Simulation summary

Crystal	Space group	Functional	Remark	Maximum zone-center phonon frequency (no LO-TO splitting) [1/cm]
SnPd₆Te₂	P6̄2m	SevenNet-l3i5 (machine-learned potential)	without LO-TO splitting	188
Al₃PdNb₂	P6₃/mmc	PBEsol	without LO-TO splitting	525
TiTaAlN	P-6m2	MACE-MPA-0 (machine-learned potential)	without LO-TO splitting	505
GaNiFeNb	I4̄m2	PBEsol	without LO-TO splitting	266